beta-PtI₂ was studied in DFT-r2SCAN, where its B0 equals 11 GPa.
Within DFT-r2SCAN, ScV3B8 in P6/mmm is found to have a B0 of 266 GPa.
Within r2SCAN+rVV10, the barium phosphide Ba₃P₂ in No. 122 is found to have a B0 of 31 GPa.
Within DFT-r2SCAN, Zn₂SnON₂ in No. 119 is found to have a B0 of 151 GPa.
Within DFT-r2SCAN, Rh2Ir in P63/mmc is found to have a B0 of 315 GPa.
KSn₂SbSe₆ in No. 162 was studied in DFT-r2SCAN, where its B0 equals 20 GPa.
BaLa₂O₂F₄ in No. 139 was studied in DFT-r2SCAN, where its B0 equals 95 GPa.
Within DFT-r2SCAN, LuAl4C3N in P3m1 is found to have a B0 of 171 GPa.
Within DFT-r2SCAN, KNaTaWO6 in P4bm is found to have a B0 of 197 GPa.
Within DFT-r2SCAN, CaHf₆TiCo₆PtSb₇As in No. 160 is found to have a B0 of 125 GPa.
the scandium magnesium boride ScMg₃B₈ in No. 191 was studied in DFT-r2SCAN, where its B0 equals 161 GPa.
CuTe2 in Pnma was studied in DFT-PBEsol, where its B0 equals 64 GPa.